DFT results

Q: What does HISS+SOC give for ZrTaSeTe₃ (P3m1) (+1% biaxial strain in the (0001) plane)?
A: The calculated band gap is 0.00 eV.

Q: What does r²SCAN give for Al2O3 (R3m)?
A: The calculated band gap is 5.08 eV.
Experiment gives Al2O3 (phase not stated) a band gap of 8.85 eV (perpendicular orientation).